Calculated properties

orthorhombic HgCd$_{3}$Te$_{4}$ (mercury cadmium telluride) (#25)
functional: DFT-r2SCAN
volume: 35.3 Å³ per atom